DFT results

According to DFT (r2SCAN), P on O's site in alpha-quartz SiO2 (P3221) (remark: this charge state isn't settled) has a net atomic charge of P from Bader analysis, defect charge state +5 of 2.33 e, a net atomic charge of P from Bader analysis, defect charge state +3 of 0.84 e, a net atomic charge of P from Bader analysis, defect charge state +2 of 0.10 e, a net atomic charge of P from Bader analysis, defect charge state +1 of -0.59 e, a net atomic charge of P from Bader analysis, defect charge state 0 of -1.29 e and a net atomic charge of P from Bader analysis, defect charge state -1 of -1.93 e.
At the DFT (r2SCAN) level, P_Zr in ZrSiO₄ (#141) shows a net atomic charge of P from Bader analysis, defect charge state +1 of 3.75 e, a net atomic charge of P from Bader analysis, defect charge state -1 of 2.28 e, a net atomic charge of P from Bader analysis, defect charge state -2 of 1.48 e and a net atomic charge of P from Bader analysis, defect charge state -3 of 0.91 e.
According to DFT (r2SCAN), P_Si in zircon-type HfSiO₄ has a net atomic charge of P from Bader analysis, defect charge state +1 of 3.90 e and a net atomic charge of P from Bader analysis, defect charge state -1 of 2.37 e.
According to DFT (r2SCAN), P_Si in Si₂CN₄ (#41) has a net atomic charge of P from Bader analysis, defect charge state +1 of 3.71 e and a net atomic charge of P from Bader analysis, defect charge state -1 of 2.13 e.
At the DFT (r2SCAN) level, P_Al in InAl₇N₈ (#8) (ordered alloy, Wyckoff position 2a, coordinated by 4 N at an average distance of 1.91 Å) shows a net atomic charge of P from Bader analysis, defect charge state +2 of 3.42 e and a net atomic charge of P from Bader analysis, defect charge state 0 of 1.90 e.
According to DFT (r2SCAN), P_Ta in B-Ta₂O₅ (#15) (remark: this charge state isn't settled) has a net atomic charge of P from Bader analysis, defect charge state +2 of 3.88 e and a net atomic charge of P from Bader analysis, defect charge state +1 of 3.90 e.
At the DFT (r2SCAN) level, Pᵢ in ScAl₇N₈ (#8) (ordered phase of the alloy) (remark: this charge state isn't settled) shows a net atomic charge of P from Bader analysis, defect charge state +3 of 1.98 e, a net atomic charge of P from Bader analysis, defect charge state 0 of -0.25 e and a net atomic charge of P from Bader analysis, defect charge state -1 of -0.81 e.
At the DFT (r2SCAN) level, P_In in bixbyite In₂O₃ (Wyckoff 24d, CN = 6 (O), d_avg = 2.19 Å) shows a net atomic charge of P from Bader analysis, defect charge state +2 of 3.84 e.
According to DFT (r2SCAN), Pᵢ in C (#227) has a net atomic charge of P from Bader analysis, defect charge state +1 of 3.30 e, a net atomic charge of P from Bader analysis, defect charge state 0 of 3.38 e and a net atomic charge of P from Bader analysis, defect charge state -1 of 3.44 e.
According to r2SCAN+rVV10, a neutral P atom on C's site in 4H-SiC(0001̄):H surface (0.98 nm² supercell) (remark: charges from the smooth valence density) has a Bader charge of the P atom (in the top atomic layer) of -1.26 e and a Bader charge of the P atom (in the top atomic layer, without that site's H) of -1.73 e.
According to DFT (r2SCAN), P_Ti in cubic SrTiO₃ has a net atomic charge of P from Bader analysis, defect charge state +1 of 3.63 e.
At the DFT (r2SCAN) level, P_Si in Si₂ON₂ (#36) shows a net atomic charge of P from Bader analysis, defect charge state +1 of 3.73 e and a net atomic charge of P from Bader analysis, defect charge state -1 of 2.18 e.
According to DFT (r2SCAN), P_Hf in HfZrO₄ (#65) has a net atomic charge of P from Bader analysis, defect charge state +1 of 3.83 e and a net atomic charge of P from Bader analysis, defect charge state -1 of 2.30 e.